4H-SiC, complex of O replacing C and a C antisite on the Si site, 4H polytype, charge +2, on the Si site with 4 C at 1.88 to 1.89 Å and the C site with 4 Si at 1.88 to 1.90 Å, atom: Si with 1 O at 1.84 Å and 3 C at 1.84 to 1.86 Å, 1.8 Å from the defect by PBEsol ΔSCF on r2SCAN geometries (remark: such values missed their lab check; the frozen core may make Si's shifts 10 to 20% too large) -> Si 2p XPS chemical shift vs. the equivalent site in the defect-free crystal 1.61 eV, Si 2p core-level binding energy shift relative to the average over Si sites in the perfect crystal 1.59 eV
Si3N4/Al0.25Ga0.75N system (polar Al0.25Ga0.75N orientations), Si atom (bonded to 4 N at 1.64 to 1.82 Å; 2.0 Å from the defect's centre; 3.0 Å into the amorphous Si3N4 from the interface at the N face (000-1) of Al0.25Ga0.75N) at an N vacancy (charge -1; 2.3 Å into the amorphous Si3N4 from the interface at the N face (000-1) of Al0.25Ga0.75N) in a stack by r2SCAN ΔSCF on HSE06 geometries (remark: atoms' shifts narrowly missed their lab check; one small model of the interface; includes a wider rearrangement of the stack; a bond of the stack has broken; the frozen core made Si's shifts 12% too large in test molecules) -> EB − ⟨EB⟩ for Si 2p (average taken inside the amorphous Si3N4 without the defect) -1.45 eV